Calculated properties

* triclinic Mg<sub>15</sub>SnAs<sub>8</sub>N<sub>24</sub> (No. 1): r²SCANh atomic volume 12 Å3/atom
* tetragonal Cs<sub>4</sub>KAu<sub>4</sub>Br (No. 123): r²SCAN+rVV10 atomic volume 36 Å3/atom
* rhombohedral NaSrScZrZn<sub>6</sub> (No. 160): r²SCAN+rVV10 magnetization M 0.0 Bohr magnetons per atom
* orthorhombic ZnGaSnAs<sub>3</sub> (No. 44): HSE06 hybrid DFT calculated E<sub>g</sub>^dir 0.61 eV, calculated energy gap including spin-orbit interaction 0.53 eV
* wurtzite GaN (No. 186), (10-10) face: the study of adsorption in HSE06+D4 (starting from r²SCAN's structures) H adsorption energy (HSE06+D4) -0.67 eV
* cubic Sb<sub>4</sub>Si<sub>3</sub>O<sub>12</sub> (No. 220): r²SCAN+rVV10 elastic shear modulus 51 GPa, Young's modulus (Y) 112 GPa
* orthorhombic Rb<sub>2</sub>LiAlAs<sub>2</sub> (No. 72): HSE06 hybrid DFT calculated band-gap energy 2.1 eV
* monoclinic PbThO<sub>4</sub> (No. 4): HSE06+D3 magnetization M 0.0 Bohr magnetons per atom
* ZrTiIn2 (I4/mmm): r2SCAN meta-GGA maximum on-site magnetic moment 0.87 μB, magnetisation μ<sub>0M</sub> 0.00 T, magnitude of the spin polarization at the Fermi level 0.00 %, energy of the lowest non-ferromagnetic order relative to the ferromagnetic state -36 meV per magnetic atom
* CsLiZn12Al2 (P-62m): r²SCAN+rVV10 crystallographic density D<sub>x</sub> 5.65 g/cm3, crystal binding energy relative to isolated atoms 1.90 eV/atom, N(E<sub>F</sub>) 0.207 per eV per atom
* hexagonal Pd<sub>5</sub>Pb (No. 191): r2SCAN meta-GGA atomic volume 18 Å3/atom
* inverse spinel MgIn<sub>2</sub>S<sub>4</sub> (No. 74): an optimally tuned hybrid (PBE-based, with a spin-orbit correction) min. direct gap minus E<sub>g</sub> (optimally tuned hybrid DFT) 0.00 eV
* orthorhombic CuMg<sub>2</sub>AlSe<sub>4</sub> (No. 31), (110) face, atoms: as cut, against: water: band alignment (HSE06, as a correction to r²SCAN+rVV10) HSE06 driving force for photocatalytic H₂ evolution at pH 7 1.47 eV, VBM offset below the O₂/H₂O redox level at pH 7 (HSE06) 0.14 eV, lesser of the available HER and OER overpotentials in neutral water at the HSE06 level 0.14 eV
* As4S6 (Fd-3m), (733) surface: r²SCAN+rVV10 surface formation energy 0.1 J m-2
* H4Si3O4 (P21): HSE06 hybrid DFT calculated E<sub>g</sub>^dir 7.37 eV
* orthorhombic CsRbPdGe<sub>2</sub> (No. 51), (102) face: r²SCAN+rVV10 surface formation energy 0.4 J m-2
* triclinic K<sub>15</sub>In<sub>7</sub>Ir<sub>8</sub>O<sub>30</sub> (No. 2): r2SCAN meta-GGA crystallographic density D<sub>x</sub> 6.93 g/cm3, decomposition energy (negative if stable) 42 meV/atom, crystal binding energy relative to isolated atoms 4.28 eV/atom
* monoclinic Sc<sub>5</sub>Ta<sub>3</sub>N<sub>10</sub> (No. 12): r2SCAN meta-GGA bulk modulus B 198 GPa
* monoclinic Co<sub>2</sub>GaGe (No. 4): r2SCAN meta-GGA magnetization M 0.3 Bohr magnetons per atom
* Ni16CrSi7O32 (P-43m): r²SCAN+U atomic volume 9 Å3/atom
* sulvanite-type Cu<sub>3</sub>TaTe<sub>4</sub>, (100) face: r2SCAN meta-GGA (remark: may be polar) surface formation energy 0.5 J m-2
* trigonal Ta<sub>4</sub>Sn<sub>2</sub>C<sub>3</sub> (No. 164): r2SCAN meta-GGA atomic volume 16 Å3/atom
* tetragonal Ba<sub>3</sub>Sc<sub>2</sub>Cr<sub>2</sub>As<sub>2</sub>O<sub>5</sub> (No. 139): r2SCAN meta-GGA maximum on-site magnetic moment 3.19 μB, magnetisation μ<sub>0M</sub> 0.00 T, magnitude of the spin polarization at the Fermi level 0.00 %, energy of the lowest non-ferromagnetic order relative to the ferromagnetic state -81 meV per magnetic atom
* tetragonal Ge<sub>11</sub>Se<sub>20</sub>F<sub>4</sub> (No. 81): r²SCAN+rVV10 magnetization M 0.0 Bohr magnetons per atom